Calculated properties

According to MACE-MPA-0 (machine-learned potential), tetragonal Ta2CO (P4/mmm, no. 123) (remark: without LO-TO splitting) has a top zone-centre optical mode of 449 cm-1. At the PBEsol level, Sc3GaC (P63/mmc) (remark: without LO-TO splitting) shows a top zone-centre optical mode of 689 cm-1. At the BEEF-vdW level, tetragonal Ni3V2 (I4/mmm, no. 139) (remark: without LO-TO splitting) shows a top zone-centre optical mode of 285 cm-1. At the r2SCAN level, CsAgF5 (C2/m) (remark: without LO-TO splitting) shows a top zone-centre optical mode of 604 cm-1. According to PET-OMAD-S (machine-learned potential), IrPt2Al2 (P-3m1) (at 10 GPa) (remark: without LO-TO splitting) has a top zone-centre optical mode of 396 cm-1. According to MACE-MPA-0 (machine-learned potential), tetragonal Ba2As (I4/mmm, no. 139) (remark: without LO-TO splitting) has a top zone-centre optical mode of 117 cm-1. According to PET-MAD-S 1.6 (machine-learned potential), hexagonal InPdY (P-62m, no. 189) (remark: without LO-TO splitting) has a top zone-centre optical mode of 164 cm-1. At the r2SCAN level, monoclinic PtCaAs2O8 (C2/m, no. 12) (+2% (001) biaxial strain) (remark: without LO-TO splitting) shows a top zone-centre optical mode of 942 cm-1. According to r2SCAN, cubic Sc3CoN (Pm-3m, no. 221) (remark: without LO-TO splitting) has a top zone-centre optical mode of 458 cm-1. According to r²SCAN+D3(BJ), SnHfTa2S8 (P2/m) (remark: without LO-TO splitting) has a top zone-centre optical mode of 359 cm-1. According to HSE06, SrB2SiO6 (R-3) (on the lattice of CaB2SiO6) (remark: without LO-TO splitting) has a top zone-centre optical mode of 1344 cm-1. According to PBEsol, SiC2N4 (Pn-3m) (at 2 GPa) (remark: without LO-TO splitting) has a top zone-centre optical mode of 2460 cm-1. At the PBEsol level, rhombohedral RhLa2 (R-3m, no. 166) (-0.8% (0001) biaxial strain) (remark: doubtful: it relaxed to a cell whose proportions differ from the given one's by over 8%; without LO-TO splitting) shows a top zone-centre optical mode of 133 cm-1. According to GAM, trigonal K3HCl2 (P-3m1, no. 164) (remark: without LO-TO splitting) has a top zone-centre optical mode of 600 cm-1. At the SevenNet-l3i5 (machine-learned potential) level, Sn6S5Se (C2/m) (remark: without LO-TO splitting) shows a top zone-centre optical mode of 201 cm-1. At the EAM (force field) level, rhombohedral MoTa4 (R-3m, no. 166) (remark: without LO-TO splitting) shows a top zone-centre optical mode of 186 cm-1. At the SG4 level, trigonal Sn3Pb3S2Se4 (P-3m1, no. 164) (+1.5% uniaxial strain parallel to [1-100]) (remark: without LO-TO splitting) shows a top zone-centre optical mode of 224 cm-1. At the PET-OMAD-S (machine-learned potential) level, rhombohedral RhKSe2 (R3m, no. 160) (+3% (0001) biaxial strain) (remark: without LO-TO splitting) shows a top zone-centre optical mode of 226 cm-1. At the PBEsol level, CaCu4In (F-43m) (remark: without LO-TO splitting) shows a top zone-centre optical mode of 257 cm-1. According to HSE06, chalcopyrite cadmium germanium phosphide (-1% (001) biaxial strain) (remark: without LO-TO splitting) has a top zone-centre optical mode of 397 cm-1. At the rVV10 level, tetragonal Zr2GeAsTe2 (P-4m2, no. 115) (remark: without LO-TO splitting) shows a top zone-centre optical mode of 219 cm-1. According to r2SCAN, trigonal La3As2Bi (P-3m1, no. 164) (lattice fixed to that of Y3As2Bi) (remark: without LO-TO splitting) has a top zone-centre optical mode of 212 cm-1. According to HISS, cubic SnCo2Nb (Fm-3m, no. 225) (remark: without LO-TO splitting) has a top zone-centre optical mode of 222 cm-1. At the PET-OMAD-S (machine-learned potential) level, rhombohedral GaHgSe2 (R-3m, no. 166) (remark: without LO-TO splitting) shows a top zone-centre optical mode of 177 cm-1.